Calculated properties

LiGaNbN3 (P2_1)
functional: DFT-r2SCAN
net magnetic moment μ: 0.00 μ_B/atom

Sr2C3 (I-43d)
functional: DFT-r2SCAN
net magnetic moment μ: 0.00 μ_B/atom

Cs2Ag2Cu2TaVTe8 (P2_1)
functional: r2SCAN+rVV10
net magnetic moment μ: 0.00 μ_B/atom

Co3Ga3O8 (P4_332)
functional: DFT-r2SCAN
net magnetic moment μ: 0.00 μ_B/atom

TaPo2Te3 (Cmcm)
functional: rev-vdW-DF2
net magnetic moment μ: 0.00 μ_B/atom

Mn2WSi (Fm-3m)
functional: DFT-r2SCAN
net magnetic moment μ: 0.00 μ_B/atom

Zn2Ni11O13 (Immm)
functional: r2SCAN+U
net magnetic moment μ: 0.00 μ_B/atom

TlNi3ScHf3Te8 (Pm)
functional: DFT-r2SCAN
net magnetic moment μ: 0.00 μ_B/atom

GeOF2 (Cc)
functional: DFT-HSE06
net magnetic moment μ: 0.00 μ_B/atom

CaPb3Te4 (Pm-3m)
functional: r2SCAN+rVV10
net magnetic moment μ: 0.00 μ_B/atom

Co2Ga2GeO8 (C2/m)
functional: r2SCAN+U
net magnetic moment μ: 0.00 μ_B/atom

cuspidine-type Nd4Ga2O9
functional: DFT-HSE06
remark: 4f moments left out
net magnetic moment μ: 0.00 μ_B/atom

CaTc2Ge2 (I4/mmm)
functional: DFT-r2SCAN
net magnetic moment μ: 0.00 μ_B/atom

RbAu3S2 (P-3m1)
functional: DFT-r2SCAN
net magnetic moment μ: 0.00 μ_B/atom

ZnAlNOF6 (C2/m)
functional: r2SCAN+rVV10
net magnetic moment μ: 0.00 μ_B/atom

Rb3Cu2ZnF9 (Cmcm)
functional: DFT-r2SCAN
net magnetic moment μ: 0.00 μ_B/atom

BaPtO3 (Pnma)
functional: DFT-HSE06
net magnetic moment μ: 0.00 μ_B/atom

Ta2VO6 (P42/mnm)
functional: HSEsol
net magnetic moment μ: 0.00 μ_B/atom

Ca3Ta4Nb2O12 (Pmm2)
functional: DFT-r2SCAN
net magnetic moment μ: 0.00 μ_B/atom

V6GaSi (Pm-3)
functional: DFT-PBEsol
net magnetic moment μ: 0.00 μ_B/atom

Ba2PdO2F2 (I4/mmm)
functional: DFT-r2SCAN
remark: the magnetic order is undecided
net magnetic moment μ: 0.02 μ_B/atom

Y4CN (Imma)
functional: DFT-r2SCAN
net magnetic moment μ: 0.00 μ_B/atom

In2SnO5 (Pnma)
functional: DFT-HSE06
net magnetic moment μ: 0.00 μ_B/atom

Ag2Co2In(PO4)3 (C2/c)
functional: r2SCAN+U
net magnetic moment μ: 0.00 μ_B/atom

GaTe (P-3m1)
functional: r2SCAN+rVV10
net magnetic moment μ: 0.00 μ_B/atom

CdZnInOF5 (Cmm2)
functional: r2SCAN+rVV10
net magnetic moment μ: 0.00 μ_B/atom

Pt3Si2 (P2_1/m)
functional: DFT-r2SCAN
net magnetic moment μ: 0.00 μ_B/atom

Ni20Cd9 (P321)
functional: DFT-r2SCAN
remark: the magnetic order is undecided
net magnetic moment μ: 0.49 μ_B/atom

SnGe5Si4 (P1)
functional: DFT-HSE06
net magnetic moment μ: 0.00 μ_B/atom

MgZnIn4Ge2N8 (P1)
functional: r2SCANh
net magnetic moment μ: 0.00 μ_B/atom

Sr2CaTi3Pd6Sb6 (P3m1)
functional: DFT-r2SCAN
net magnetic moment μ: 0.00 μ_B/atom

TiCuB (Cmcm)
functional: DFT-r2SCAN
net magnetic moment μ: 0.00 μ_B/atom